DFT results

crystal; space group; functional; compression modulus [GPa]
Au1 O2 Rh1; P63/mmc; PBEsol; 193
Bi1 Br6 Cs1 In2; R3; HISS; 12
S3 Se1 Zr2; Pm; rVV10; 37
B7 P1 Sb6; I-4m2; PBEsol; 112